{"formula": "W2Ir3Zn", "sg": "P4/mmm, #123", "case": "Ga(Zn) defect, 1 out of 4", "xc": "HSE06", "DOS near E_F (about ±0.4 eV) [states/eV per atom]": 0.303}
{"formula": "BaPtGe3", "sg": "I4mm", "case": "Pd substituting for Pt, 1 in 5", "xc": "r2SCAN+rVV10", "substitution energy E_sub [eV]": 0.43}
{"formula": "Mn3Ga2Al", "sg": "Cmmm", "case": "(100) surface, 3.8 Å film", "xc": "r2SCAN", "total magnetic moment per atom [μ_B/atom]": 1.91}
{"formula": "LuTeH", "sg": "P-6m2", "case": "(11-20) surface, 7.7 Å film", "xc": "HISS", "theoretical energy band gap [eV]": 2.45}
{"formula": "Na2BeGeAs2", "sg": "P3m1, #156", "case": "neutral Ge(i) defect, 54-atom host supercell", "xc": "r2SCAN", "max. displacement of host atoms [Å]": 0.349}
{"formula": "Na3NiF6", "sg": "P2_1/c, #14", "case": "Cl(F) defect (site 2 of 3), 1 out of 24", "xc": "r2SCAN", "net spin magnetisation per cell [Bohr magnetons]": 4, "largest local spin magnetic moment μ_spin [Bohr magnetons]": 0.879}
{"formula": "Sr2Sn2Se3S", "sg": "Cm", "xc": "r2SCAN", "electron band mass [m₀]": 0.17}
{"formula": "BaSiF6", "sg": "Fm-3m, #225", "case": "(110) surface, 9.0 Å thick film", "xc": "rev-vdW-DF2", "E_vac − E_VBM [eV]": 7.21}
{"formula": "V8Au", "sg": "I4/mmm, #139", "case": "(110) surface, 6.3 Å thick film", "xc": "PBEsol", "surface energy [J/m^2]": 3.31}
{"formula": "Mg3Zr", "sg": "P4/mmm, #123", "case": "neutral Mg(i) defect, 32-atom simulation cell, Zr-rich chemical potentials", "xc": "PBEsol", "remark": "doubtful", "ΔE_f [eV]": 2.47}
{"formula": "Au4AgZn2Al", "sg": "R-3m, #166", "case": "neutral Au(Zn) defect, 32-atom host supercell", "xc": "r2SCAN", "max. displacement of host atoms [Å]": 0.243}
{"formula": "LaAgAsF", "case": "film with its surfaces parallel to the (100) planes, slab thickness of about 8 Å, indexed in the ordered cell, F atoms nearest the surface replaced with Cl", "xc": "PBEsol", "average nearest-neighbor distance [Å]": 2.544, "vertical distance between the top and bottom atoms [Å]": 8.256, "minimum distance d_min from a substitution site to any atom in the rest of the slab [Å]": 2.859}
{"formula": "Pd2NiAu", "sg": "R-3m, #166", "case": "(11-20) surface, 8.3 Å thick film", "xc": "AM05", "theoretical energy band gap [eV]": 0.00}
{"formula": "Mn2Ga5", "sg": "P4/mbm, #127", "case": "(100) surface, 4.3 Å thick film", "xc": "PBEsol+DMFT", "largest lasting magnetic moment of any d shell in the paramagnetic regime [Bohr magnetons]": 3.395, "largest equal-time local magnetic moment of any d shell [Bohr magnetons]": 3.572}
{"formula": "W3GeSi5", "sg": "I4mm, #107", "xc": "HISS", "DOS near E_F (about ±0.2 eV) [states/eV per atom]": 0.052}
{"formula": "BaSrTiSe4", "sg": "P21/m", "case": "neutral Ti vacancy, 28-atom cell, from the pure elements", "xc": "r2SCAN", "ΔE_f [eV]": 5.99}
{"formula": "LaPt4CuGa2", "sg": "R-3m, #166", "case": "(11-20) surface, 4.2 Å thick film", "xc": "HSE06", "remark": "doubtful: it includes the strain energy of another functional's geometry", "surface energy [J/m^2]": 1.30}
{"formula": "SrCaAg2As2", "sg": "P-3m1, #164", "case": "(11-20) surface, 4.5 Å thick film", "xc": "PBEsol", "surface energy [J/m^2]": 0.83}
{"formula": "gamma-CuTi-type TiAg", "case": "Ni(Ag) defect, x_Ni = 25%", "xc": "HSEsol", "DOS near E_F (about ±0.4 eV) [states/eV per atom]": 0.431}
{"formula": "SrLaRh2N2", "sg": "P-4m2, #115", "xc": "mBEEF", "DOS near E_F (about ±0.4 eV) [states/eV per atom]": 0.376}
{"formula": "SnGeTe2", "sg": "Pmc2_1, #26", "xc": "rVV10", "ΔE_f [eV/atom]": -0.17}
{"formula": "In4AlAs4Sb", "sg": "I-4m2, #119", "case": "Ga(Al) defect, 1 out of 5", "xc": "r2SCAN+D3(BJ)-ATM", "remark": "doubtful: it includes the strain energy of another functional's geometry", "substitution energy E_sub [eV]": 0.39}
{"formula": "ScCoGe", "case": "film with its surfaces parallel to the (10-10) planes, approximately 11 Å thick, indexed in the unit cell of the ordered structure", "xc": "r2SCAN", "DOS near E_F (about ±0.2 eV) [states/eV per atom]": 0.772}
{"formula": "zeta-Fe2N-type W2C", "case": "P(C) defect, x_P = 25%", "xc": "HSE06", "DOS near E_F (about ±0.4 eV) [states/eV per atom]": 0.386}